V<sub>3</sub>Se<sub>4</sub>S<sub>2</sub> (space group P-6m2) was studied in r2SCAN+rVV10, where its V 3d PDOS per atom integrated over occupied states equals 3.8, its band center ε_3d − E<sub>F</sub> of occupied V states equals -2.26 eV, its Se 4p PDOS per atom integrated over occupied states equals 4.3, its band center ε_4p − E<sub>F</sub> of occupied Se states equals -2.88 eV, its S 3p PDOS per atom integrated over occupied states equals 4.4 and its band center ε_3p − E<sub>F</sub> of occupied S states equals -3.37 eV.